Calculated properties

According to LC-ωPBE-D3(BJ)/SMD//B3LYP-D4, the aqueous cleavage of the Sn-O bond of Sn(OH)3-OGa(OH)2(H2O) (a cluster model of an oxide of In, Ga, Zn or Sn, such as IGZO or ITO) by acid hydrolysis with H3O⁺ (1 M etchant, +3 explicit H2O, hydrolytic cleavage) (remark: this method missed its lab check; the change with temperature is unreliable; the metal has fewer neighbors than in many solids, so may react far more easily than its film; the metal may hold too few waters; ωB97M-V's barriers on metals are below measured ones; forms with a further bridge, which can be much lower, were left out) has a log10 of the Eyring rate constant per bond (s⁻¹) at 80 °C and 1 M etchant of 6.8 and a log10 of the Eyring rate constant per bond (s⁻¹) at 160 °C and 1 M etchant of 7.9.